First-principles data

BiSbSc₂Te₆ (Cm)
functional: HSE06+D3
calculated smallest direct gap: 1.329 eV